First-principles data

Crystal; Symmetry; Theory; Result; expt.
ScBi3O6; R-3; DFT-HSE06; computed Eg (direct) 3.62 eV; -
KGaTe2; I-42d; DFT-HSE06; "computed Eg (direct) 2.20 eV; computed band gap in the presence of spin-orbit coupling 2.04 eV; mass density 4.08 g/cm³; ΔE vs. competing phases 35 meV/atom"; -
chalcopyrite copper gallium diselenide; I-42d; DFT-HSE06; computed Eg (direct) 1.41 eV; band gap 1.6 eV
NiTeO4; P21/c; DFT-HSE06; "computed Eg (direct) 2.83 eV; mass density 6.32 g/cm³; ΔE vs. competing phases -58 meV/atom"; -
Pd2S3; Pmmn; DFT-HSE06; computed Eg (direct) 1.17 eV; -
SnNiTh; F-43m; DFT-HSE06; "computed Eg (direct) 0.61 eV; computed band gap in the presence of spin-orbit coupling 0.20 eV"; -
delafossite-type copper tantalum nitride; -; DFT-HSE06; computed Eg (direct) 1.74 eV; -
GaIn3O6; Ia-3; DFT-HSE06; computed Eg (direct) 2.83 eV; -